Computed values

Q: What does r2SCAN+U give for Fr2Cu3SnF12 (R-3m)?
A: The total magnetic moment per atom is 0.06 Bohr magnetons per atom.

Task: estimate the r2SCAN+rVV10 result for MnSbTe3 (Pnma).
Answer: Mn-site V_zz -1.27 ×10²¹ V/m², asymmetry parameter η of the Mn EFG tensor 0.62, absolute value of the nuclear quadrupole coupling constant of manganese 10.1 MHz, highest ν_NQR(Mn) 2.85 MHz, Sb-site V_zz -11.4 ×10²¹ V/m² and asymmetry parameter η of the Sb EFG tensor 0.40

Q: What does r²SCAN give for KGdCuO₃ (C2/m)?
A: The ΔH_f is -2.23 eV atom⁻¹.

Task: estimate the r2SCAN+rVV10 result for C₂₈H₃₈Cl₂Cu₂N₂P₂PtS₂ (P1̄).
Answer: elastic tensor component C11 18.0 GPa, elastic tensor component C12 9.5 GPa, elastic tensor component C13 6.4 GPa, elastic tensor component C22 21.7 GPa, elastic tensor component C23 10.1 GPa and elastic tensor component C33 17.1 GPa

Q: What does r²SCAN give for Ti₄Ta₂C₃P₃ (C2/c)?
A: The density of states at the Fermi level is 0.29 per eV per atom.

Task: estimate the r²SCAN result for Rh₃IrPt₄ (I4/mmm).
Answer: ε′(633 nm) -29 and imaginary part of the dielectric constant at a wavelength of 633 nm 27

Task: estimate the r²SCAN result for CrRh₂Pt (I4̄m2).
Answer: mean atomic volume 14.0 A^3/atom

Task: estimate the r2SCAN+rVV10 result for KCeAgS3 (Cmcm).
Answer: energy above the hull (EAH) 0.0 meV/atom, cohesive energy 4.45 eV atom⁻¹ and theoretical density 4.29 g cm⁻³

Q: What does r2SCAN+rVV10 give for Sr₂Co₃ (P3̄m1)?
A: The Sr-site V_zz is -6.84 ×10²¹ V/m², the asymmetry parameter η of the Sr EFG tensor is 0.00, the absolute value of the nuclear quadrupole coupling constant of strontium is 50.4 MHz and the highest ν_NQR(Sr) is 8.40 MHz.

Task: estimate the r²SCAN result for Ca₃NiPd (P2₁/m).
Answer: bulk modulus B_0 42 GPa

Task: estimate the r²SCAN result for K₂ThW₃O₁₂ (R3̄m).
Answer: nearest-neighbour W–O distance 1.89 Å, nearest-neighbour Th–O distance 2.31 Å and nearest-neighbour K–O distance 2.76 Å

Task: estimate the r2SCAN+rVV10 result for Tl₃Mg₂UTe₆ (C2/m).
Answer: computed bandgap energy 0.59 eV